{"compound": "SnZrHfTe6", "space_group": "P3m1, no. 156", "method": "rev-vdW-DF2", "density of states within about 0.2 eV of the Fermi level [states/eV per atom]": 0.330}
{"compound": "ZnSiN2", "space_group": "P3m1, no. 156", "system": "(0001) in-plane biaxial strain of +2.4%, no out-of-plane cell relaxation", "method": "AM05", "energy relative to the unstrained cell [meV/atom]": 14.41, "mean in-plane stress, positive in tension [GPa]": 9.530}
{"compound": "CoPdFe2", "space_group": "P3m1, no. 156", "method": "PET-OMat-S (machine-learned potential)", "lowest optical phonon at the zone centre (negative if imaginary) [cm⁻¹]": -52.97}
{"compound": "body-centered cubic Nb", "lab value": "shear modulus 39 GPa (bcc), Young's modulus 104 GPa (bcc), C11 246 GPa (bcc), C12 134.5 GPa (bcc, single crystal, 300 K), C44 29 GPa (bcc), Poisson's ratio 0.38 (annealed)", "method": "PET-OMAD-S (machine-learned potential)", "shear modulus (Hill average) [GPa]": 22.19, "Young's modulus (Hill average) [GPa]": 63.40, "elastic constant C11 [GPa]": 196.3, "elastic constant C12 [GPa]": 123.0, "elastic constant C44 [GPa]": 15.66, "Poisson's ratio (Hill average)": 0.428}